Simulation summary

| Crystal | Symmetry | System | Functional | Remark | Result |
|---|---|---|---|---|---|
| TiPd4Al3 | R-3m | - | MACE-MPA-0 (machine-learned potential) | - | lowest zone-centre optic mode frequency (negative when imaginary) 67.88 cm-1 |
| tetragonal Al3Fe5B2 | P4/mbm | oxygen at the boron position (O_B), 25% O | PBEsol | - | density of states N(E) averaged over approximately EF ± 0.4 eV 0.884 states/eV per atom; spin polarisation near the Fermi level -33.38 %; net μ_spin per cell 9.165 μB; largest atomic spin magnetic moment 2.077 μB |
| monoclinic Ti3HfO8 | Cm | neutral native titanium interstitial (Ti_i), 36-atom cell, from the pure elements | SCAN+rVV10 | doubtful: it includes the strain energy of another functional's geometry | formation energy 0.03 eV |
| triclinic Al2Ga3InAs6 | P1 | neutral lithium interstitial defect (Li_i), 36-atom cell, from the pure elements | LDA | doubtful: it includes the strain energy of another functional's geometry | formation energy 0.01 eV |
| BeZn3SeTe3 | Cm | (010) surface, 4.1 Å film | SevenNet-l3i5 (machine-learned potential) | - | E_surf 0.16 J/m² |
| orthorhombic TaIn3O4 | Imm2 | - | r²SCAN | - | calculated band gap 1.55 eV |
| BiAs3S6 | P21/m | sheet, 1 layer | LDA | - | conduction band minimum below the vacuum level 4.60 eV |
| cubic Al2Y6N | Fm-3m | neutral aluminum vacancy (V_Al), 36-atom cell | LDA | - | density of states N(E) averaged over approximately EF ± 0.4 eV 0.883 states/eV per atom |
| (100) tetragonal La5PSb4 surface | I4/mmm | 9.0 Å film | LDA | doubtful | E_vac − EF 3.72 eV |
| tetragonal AlRh3Ca2Si4 | P-4m2 | neutral silicon vacancy (V_Si) (site 2 of 3), 30-atom cell | r²SCAN | - | density of states N(E) averaged over approximately EF ± 0.4 eV 0.482 states/eV per atom |
| AgAuPd | - | (100)-oriented film, about 9 Å thick (on the ordered crystal's own axes), with Cu for the outermost Ag | PBEsol | - | nearest-neighbor distance averaged over all atoms 2.707 angstrom; thickness between the outermost atoms 6.919 angstrom; distance from a substituted site to the nearest host atom in the film 2.646 angstrom |
| Hf2MnRh | P4/mmm | - | PBEsol | - | a-axis lattice constant 3.164 angstrom; lattice constant c 6.353 angstrom; density 13.44 g/cm³; nearest-neighbor distance averaged over all atoms 2.722 angstrom; minimum nearest-neighbour distance 2.699 angstrom |
| cubic SnAlV6 | Pm-3 | indium at the aluminum position (In_Al), 1 in 4 | PBEsol | - | density of states N(E) averaged over approximately EF ± 0.4 eV 1.378 states/eV per atom |
| monoclinic In3Pd2Sr2 | C2/m | tin at the indium position (Sn_In) (4-fold site), 1 in 12 | r²SCAN | - | ΔE_sub -0.22 eV |
| Sc2MoAl3 | R-3m | Hf substituting for Sc, 1 in 16 | HSE06 | doubtful: it includes the strain energy of another functional's geometry | ΔE_sub 0.06 eV |
| monoclinic Li2K3CsSb2 | Pm | - | PBEsol+D3 | doubtful: it includes the strain energy of another functional's geometry | mixing energy relative to K2LiSb and Cs2LiSb in the Cmcm structure 8.595 meV/atom |
| orthorhombic CuAgCs2O4 | Amm2 | - | LDA | - | calculated lowest direct band-gap energy E_dir 1.325 eV |
| (110) tetragonal AuRuTa surface | I4mm | 4.7 Å film | PBEsol+DMFT | - | calculated band gap 0.00 eV |
| triclinic Al11Re4 | P-1 | neutral carbon interstitial defect (C_i), 30-atom cell, Re-rich | MACE-MPA-0 (machine-learned potential) | - | formation energy 1.27 eV |
| (110) tetragonal Al4Ni2PtRu surface | P4mm | 8.5 Å film | r²SCAN | - | density of states N(E) averaged over approximately EF ± 0.2 eV 0.371 states/eV per atom |
| (010) monoclinic CuAgO2 surface | P2_1/c | 4.9 Å film | PET-OMat-S (machine-learned potential) | - | E_surf 0.78 J/m² |
| A15 SnV3 | Pm-3n | - | HISS | - | density of states N(E) averaged over approximately EF ± 0.4 eV 0.718 states/eV per atom |
| (010) orthorhombic WNb surface | Amm2 | 11.2 Å film | HSE06 | doubtful | density of states N(E) averaged over approximately EF ± 0.2 eV 0.751 states/eV per atom |
| (101) tetragonal RhCa2 surface | I4/mcm | 11.5 Å film | PBEsol | - | E_vac − EF 2.97 eV |
| orthorhombic Ga3BP4 | Pmm2 | - | r²SCAN | - | bulk modulus K 100 GPa |
| α-Cu4Ti | - | - | PET-OMAD-S (machine-learned potential) | - | bulk modulus K 142 GPa |
| (100) monoclinic MgK2GeS4 surface | C2 | 7.1 Å film | r2SCAN+D3(BJ) | - | E_surf 0.28 J/m² |
| orthorhombic Sn4Sb3Te | Cmmm | neutral tin vacancy (V_Sn) (next to 5 Sb and 1 Te), 32-atom cell, from the pure elements | PBEsol | - | formation energy 1.17 eV |
| (001) tetragonal CdRb2F4 surface | I4/mmm | 13.8 Å film | PBEsol | - | calculated lowest direct band-gap energy E_dir 4.651 eV |
| (100) tetragonal MgRa2F6 surface | I4/mmm | 4.1 Å film | HSE12 | doubtful: it includes the strain energy of another functional's geometry | E_surf 0.36 J/m² |
| tetragonal Cu4NiPt4 | I4/mmm | - | PET-OMat-S (machine-learned potential) | - | C44 82.68 GPa; Poisson's ratio (Hill) 0.366; longitudinal wave velocity of the polycrystalline aggregate 4.218 km/s; speed of sound (shear waves, polycrystal) 1.939 km/s; θD^el 272.7 K |
| rhombohedral perovskite NiLaO3 | - | lithium at the nickel position (Li_Ni), 1 in 8 | PBEsol | doubtful | ΔE_sub -1.61 eV |